[PET-MAD-S 1.6 (machine-learned potential)] SiGe3 (space group R3m): lowest optical phonon at the zone centre (negative if imaginary) = 53.55 cm⁻¹
[r²SCAN+D3(BJ)] rhombohedral Mg3Nb2O8 (space group R-3m): formation energy = -2.9 eV per atom
[r2SCAN meta-GGA] monoclinic LuSc3Ti2Co6 (space group Cm) (remark: doubtful): magnetic moment = 0.2 μB per atom
[HSE06+BSE] monoclinic YO2 (space group C2/m): binding energy of the lowest direct exciton = 2.095 eV, energy of the lowest bright exciton = 3.892 eV, refractive index at 589 nm with excitons = 2.070
[r2SCAN meta-GGA] Cu3Sn (space group P63/mmc) (remark: without LO-TO splitting): highest zone-center phonon = 224 cm⁻¹
[rVV10] trigonal ordered SnSSe0.5Te0.5 (space group P3m1), uniaxially strained by +0.5% along [1-100]: volume = 27 Å³ per atom
[BEEF-vdW] tetragonal ordered CsMg0.5Cd0.5As (space group P-4m2): elastic Debye temperature = 166.4 K
[HSEsol] orthorhombic La2CuZnSi2 (space group Amm2): density of states within about 0.4 eV of the Fermi level = 0.537 states/eV per atom
[BEEF-vdW] rhombohedral GaB3N3As (space group R3m): density of states within about 0.2 eV of the Fermi level = 0.066 states/eV per atom
[DFT (PBEsol)] tetragonal InB4PSb4 (space group I-4): volume = 19 Å³ per atom
[DFT-LDA] monoclinic Sc6As2PS3 (space group C2/m): formation energy = -1.8 eV per atom
[DFT (PBEsol)] monoclinic ordered Al0.5Sc0.5N (space group C2/m), (100) in-plane biaxial strain of +1.5% (remark: without LO-TO splitting): highest zone-center phonon = 738 cm⁻¹
[PET-MAD-S 1.6 (machine-learned potential)] LaCoPoO6 (space group P312): lowest optical phonon at the zone centre (negative if imaginary) = 99.45 cm⁻¹
[r²SCAN+D3(BJ)] orthorhombic SbO2At (space group Cmcm), (001) in-plane biaxial strain of +1%: longest distance from Sb to its first shell of neighbours = 2.102 Å, strain normal to the (001) plane = -0.474 %
[DFT (PBEsol)] sellaite (magnesium fluoride): lattice constant a = 4.625 Å, lattice constant c = 3.055 Å, density = 3.166 g/cm³, mean distance to the nearest neighbour = 1.984 Å; vs lab value: a = 4.623, c = 3.052 Å (rutile, single crystal, 298 K, single-crystal X-ray diffraction), density = 3.18 g/cm³ (Irtran 1)
[HSE06 hybrid DFT] PbCl2 (space group P21/m) (remark: without LO-TO splitting): highest zone-center phonon = 190 cm⁻¹